With a mean-field microkinetic model on RPBE//rev-vdW-DF2 (worse than guessing on published processes), we obtain for thermal ALD of TiAl on Al-terminated γ-TiAl(110) using TiBr4 followed by Al(C2H5)3 (doses: 10 Pa for 2 s then 100 Pa for 10 s, with 5 s purges) (remark: this model missed its lab check; saturation is unsure, as dense layers rebuild the surface; no growth of TiAl; that may be false, as this functional puts deposition too far uphill; not yet steady) a net per-cycle Al growth at 100 °C of -0.024 atoms/nm² and a net per-cycle Ti growth at 100 °C of -0.022 atoms/nm².
With a mean-field microkinetic model on RPBE//rev-vdW-DF2 (worse than guessing on published processes), we obtain for Al3Ta thermal ALD with alternating TaCl5 and Al(CH3)3 pulses, TaCl5 first, on Al-terminated Al3Ta(110) (doses: 10 Pa for 2 s then 100 Pa for 10 s, with 5 s purges) (remark: this model missed its lab check; saturation is unsure, as dense layers rebuild the surface; growth, off the film's composition; the amount may depend on the film's assumed reach; the co-reactant alone keeps depositing its own metal) a net per-cycle Al growth at 300 °C of 0.21 atoms/nm², a net per-cycle Ta growth at 300 °C of 0.58 atoms/nm², a net per-cycle Al growth at 400 °C of 2.8 atoms/nm² and a net per-cycle Ta growth at 400 °C of 4.0 atoms/nm².
Calculations on thermal ALD of Al3Sc on Al/Sc-terminated Al3Sc(111) from Sc(N(CH3)2)3, then Al(N(CH3)2)3, then H2 (doses: 10 Pa for 2 s then 100 Pa for 10 s then 100 Pa for 10 s, with 5 s purges) with a mean-field microkinetic model on rev-vdW-DF2 (worse than guessing on published processes) (remark: this model missed its lab check; growth from the precursor alone may be false; the model has no sink for the precursor's carbon, so any that stays limits growth; saturation is unsure, as dense layers rebuild the surface; no growth of Al3Sc, with solid ScN favoured; that may be false, as this functional puts deposition too far uphill) yield a net per-cycle Al growth at 100 °C of 0.00 atoms/nm² and a net per-cycle Sc growth at 100 °C of 0.00 atoms/nm².
With a mean-field microkinetic model on r2SCAN+rVV10//rev-vdW-DF2 (worse than guessing on published processes), we obtain for thermal ALD of NiAl on Al/Ni-terminated NiAl(110) from Ni(tmeda)Cl2, then AlI3, then H2 (doses: 10 Pa for 2 s then 100 Pa for 10 s then 100 Pa for 10 s, with 5 s purges, tmeda: tetramethylethylenediamine) (remark: this model missed its lab check; the model has no sink for the precursor's carbon, so any that stays limits growth; the precursor may be bound too weakly, as this method favours another spin; no growth of NiAl, with solid AlN favoured; that may be false, as this functional puts deposition too far uphill; not yet steady) a net per-cycle Al growth at 200 °C of -0.0067 atoms/nm², a net per-cycle Ni growth at 200 °C of 0.018 atoms/nm², a net per-cycle Al growth at 300 °C of 0.030 atoms/nm² and a net per-cycle Ni growth at 300 °C of 0.027 atoms/nm².
Calculations on thermal ALD of IrAl on Al/Ir-terminated IrAl(110) from Ir(acac)3, then Al(CH3)3 (doses: 10 Pa for 2 s then 100 Pa for 10 s, with 5 s purges, acac: acetylacetonate) with a mean-field microkinetic model on RPBE//rev-vdW-DF2 (worse than guessing on published processes) (remark: this model missed its lab check; the model has no sink for the precursor's carbon, so any that stays limits growth; no growth of IrAl, with solid C favoured; that may be false, as this functional puts deposition too far uphill; the co-reactant alone keeps depositing its own metal; not yet steady) yield a net per-cycle Al growth at 400 °C of 0.60 atoms/nm² and a net per-cycle Ir growth at 400 °C of 0.00 atoms/nm².
With a mean-field microkinetic model on RPBE//rev-vdW-DF2 (worse than guessing on published processes), we obtain for the thermal ALD cycle Ti(CH3)Cl3 → purge → Al(CH3)2Cl → purge → H2 → purge for Al3Ti on the Al-terminated (110) surface of Al3Ti (doses: 10 Pa for 2 s then 100 Pa for 10 s then 100 Pa for 10 s, with 5 s purges) (remark: this model missed its lab check; the model has no sink for the precursor's carbon, so any that stays limits growth; saturation is unsure, as dense layers rebuild the surface; no growth of Al3Ti, with solid C favoured; that may be false, as this functional puts deposition too far uphill) a net per-cycle Al growth at 400 °C of 0.013 atoms/nm² and a net per-cycle Ti growth at 400 °C of 0.00 atoms/nm².
With a mean-field microkinetic model on optB88-vdW//rev-vdW-DF2 (worse than guessing on published processes), we obtain for thermal ALD of RuAl on Al-terminated RuAl(100) from Ru(Me-amd)2(CO)2, then Al(C2H5)3 (doses: 10 Pa for 2 s then 100 Pa for 10 s, with 5 s purges, Me-amd: N,N'-dimethylacetamidinate) (remark: this model missed its lab check; depends on steps whose barriers are unknown; growth from the precursor alone may be false; the precursor already loosens a ligand as it lands; the model has no sink for the precursor's carbon, so any that stays limits growth; the cycles deposit an excess of the co-reactant's metal, with solid Al2O3 favoured; the co-reactant alone keeps depositing its own metal) a net per-cycle Al growth at 200 °C of 7.5 atoms/nm², a net per-cycle Ru growth at 200 °C of 0.00 atoms/nm², a net per-cycle Al growth at 300 °C of 55 atoms/nm² and a net per-cycle Ru growth at 300 °C of 0.00 atoms/nm².
With a mean-field microkinetic model on rev-vdW-DF2 (worse than guessing on published processes), we obtain for thermal ALD of CuAl2 on Al-terminated θ-CuAl2(001) from Cu(acac)2, then Al(N(CH3)2)3, then H2 (doses: 10 Pa for 2 s then 100 Pa for 10 s then 100 Pa for 10 s, with 5 s purges, acac: acetylacetonate) (remark: this model missed its lab check; the precursor already loosens a ligand as it lands; the model has no sink for the precursor's carbon, so any that stays limits growth; saturation is unsure, as dense layers rebuild the surface; no growth of CuAl2, with solid Al2O3 favoured; that may be false, as this functional puts deposition too far uphill) a net per-cycle Al growth at 100 °C of 0.00 atoms/nm², a net per-cycle Cu growth at 100 °C of 0.00 atoms/nm², a net per-cycle Al growth at 200 °C of 0.00 atoms/nm², a net per-cycle Cu growth at 200 °C of 0.00 atoms/nm², a net per-cycle Al growth at 400 °C of 0.00 atoms/nm² and a net per-cycle Cu growth at 400 °C of 0.00 atoms/nm².
Calculations on CoAl thermal ALD on Al/Co-terminated CoAl(110) using Co(CH2CHCH2)(CO)3 followed by Al(CH3CH(CH2)CH3)3 (doses: 10 Pa for 2 s then 100 Pa for 10 s, with 5 s purges) with a mean-field microkinetic model on optB88-vdW//rev-vdW-DF2 (worse than guessing on published processes) (remark: this model missed its lab check; growth from the precursor alone may be false; the model has no sink for the precursor's carbon, so any that stays limits growth; no growth of CoAl, with solid C favoured; that may be false, as this functional puts deposition too far uphill; not yet steady) yield a net per-cycle Al growth at 100 °C of 0.011 atoms/nm² and a net per-cycle Co growth at 100 °C of 0.042 atoms/nm².
With a mean-field microkinetic model on r2SCAN+rVV10//rev-vdW-DF2 (worse than guessing on published processes), we obtain for RhAl thermal ALD on Al/Rh-terminated RhAl(110) using Rh(CH2CHCH2)3 followed by Al(CH3CH(CH2)CH3)3 (doses: 10 Pa for 2 s then 100 Pa for 10 s, with 5 s purges) (remark: this model missed its lab check; the model has no sink for the precursor's carbon, so any that stays limits growth; the cycles deposit an excess of the co-reactant's metal, with solid C favoured; the co-reactant alone keeps depositing its own metal) a net per-cycle Al growth at 300 °C of 15 atoms/nm², a net per-cycle Rh growth at 300 °C of 0.041 atoms/nm², a net per-cycle Al growth at 400 °C of 820 atoms/nm² and a net per-cycle Rh growth at 400 °C of 0.0066 atoms/nm².